Computed values

* reaction of HCl with Si2H6 in water to give SiH3Cl and SiH4, undissociated molecules at 1 mol/L in pure water, no explicit solvent: LC-ωPBE-D3(BJ)/SMD//B3LYP-D4 (remark: checked against only a few measurements) Gibbs energy of reaction at 25 °C -77.2 kJ/mol
* reaction Si(NH2)(NHSiH3)3 + H3PO4 → NH3 + Si(NHSiH3)3(OP(O)(OH)2) in water, undissociated molecules at 1 mol/L in pure water, no explicit solvent: ωB97M-V/C-PCM//B3LYP-D4 (remark: checked against only a few measurements) Gibbs energy of reaction at 25 °C -30.6 kJ/mol
* reaction of CH3C(O)OOH with SiH(OH)(SiH3)(OSiH3) in water to give CH3COOH and Si(OH)2(SiH3)(OSiH3), undissociated molecules at 1 mol/L in pure water, no explicit solvent: r2SCAN-D4/SMD//B3LYP-D4 (remark: checked against only a few measurements) Gibbs energy of reaction at 25 °C -440.4 kJ/mol
* reaction of Si(CH3)(OSiH3)3 with HCl in water to give SiCl(CH3)(OSiH3)2 and SiH3(OH), undissociated molecules at 1 mol/L in pure water, no explicit solvent: LC-ωPBE-D3(BJ)/SMD//B3LYP-D4 (remark: checked against only a few measurements) Gibbs energy of reaction at 25 °C 10.3 kJ/mol
* aqueous reaction CH3C(O)OOH + H8Si4 (SMILES [SiH2]1[SiH2][SiH2][SiH2]1) → CH3COOH + H8OSi4 (SMILES O1[SiH2][SiH2][SiH2][SiH2]1), undissociated molecules at 1 mol/L in pure water, no explicit solvent: r2SCAN-D4/SMD//B3LYP-D4 (remark: checked against only a few measurements) Gibbs energy of reaction at 25 °C -501.0 kJ/mol
* H3PO4(aq) + In(OH)2(SbH2)(H2O)(aq) → P(O)(OH)2(OIn(OH)2(H2O))(aq) + SbH3(aq), undissociated molecules at 1 mol/L in pure water, no explicit solvent: PBE0-D3(BJ)/SMD//B3LYP-D4 (remark: checked against only a few measurements) Gibbs energy of reaction at 25 °C 19.9 kJ/mol
* H3PO4 + Si(OH)3(OGe(OH)3) → Si(OH)3(OP(O)(OH)2) + Ge(OH)4 (aqueous phase), undissociated molecules at 1 mol/L in pure water, no explicit solvent: ωB97M-V/C-PCM//B3LYP-D4 (remark: checked against only a few measurements) Gibbs energy of reaction at 25 °C 5.5 kJ/mol
* reaction of CH3C(O)OOH with Ge(OH)2(SiH3)2 in water to give CH3COOH and Ge(OH)2(SiH3)(OSiH3), undissociated molecules at 1 mol/L in pure water, no explicit solvent: ωB97M-V/C-PCM//B3LYP-D4 (remark: checked against only a few measurements) Gibbs energy of reaction at 25 °C -458.5 kJ/mol
* reaction of SiHF2(GeH3) with H2O2 in water to give SiHF2(OGeH3) and H2O, undissociated molecules at 1 mol/L in pure water, no explicit solvent: DLPNO-CCSD(T)/CBS//B3LYP-D4 plus ωB97M-V/SMD solvation (remark: checked against only a few measurements) Gibbs energy of reaction at 25 °C -488.0 kJ/mol
* reaction of H2O2 with In(OH)2(AsH2)(H2O) in water to give H2O and In(OH)2(OAsH2)(H2O), undissociated molecules at 1 mol/L in pure water, no explicit solvent: ωB97M-V/C-PCM//B3LYP-D4 (remark: checked against only a few measurements) Gibbs energy of reaction at 25 °C -247.3 kJ/mol
* reaction of Si(CH3)(OSiH3)3 with H2O2 in water to give Si(CH3)(OOH)(OSiH3)2 and SiH3(OH), undissociated molecules at 1 mol/L in pure water, no explicit solvent: DLPNO-CCSD(T)/CBS//B3LYP-D4 plus ωB97M-V/SMD solvation (remark: checked against only a few measurements) Gibbs energy of reaction at 25 °C 28.0 kJ/mol
* the aqueous reaction HCl + Ge(OH)3(OGeF(OH)2) → GeFCl(OH)2 + Ge(OH)4, undissociated molecules at 1 mol/L in pure water, no explicit solvent: DLPNO-CCSD(T)/CBS//B3LYP-D4 plus ωB97M-V/SMD solvation (remark: checked against only a few measurements) Gibbs energy of reaction at 25 °C -26.7 kJ/mol